First-principles data

Formula; System; Functional; Remark; ⁶⁷Zn NMR quadrupolar coupling parameter C_Q [MHz]; Electric-field-gradient (EFG) asymmetry η
amorphous InZnO_x (In/Zn = 1/2); "Zn atom (neighbours O at 1.93, 2.00 and 2.02 Å; H at 1.69 Å; nearest metal Zn at 3.06 Å; 1.69 Å from the defect) at an O vacancy holding one H (charge +1; as H on metal; the missing O was bonded to 3 In and 1 Zn; nearest metals Zn at 2.1 Å, In at 2.1 Å, In at 2.6 Å, In at 3.1 Å and In at 3.2 Å)"; LAK on r2SCAN geometries; "such values missed their lab check; a learned potential made the glass"; 19.2; 0.58